Calculated properties

Compound & Space group & Method & Highest vibration at Γ, with the longitudinal shift [cm⁻¹] & Largest principal refractive index \\
\hline
TaTiFeO6 & P42nm, no. 102 & r2SCAN+U, with HSE06's ε∞ & 841 & 2.45 \\
Fe9O10 & P-1 & r2SCAN+U, with HSE06's ε∞ & 596 & 2.53 \\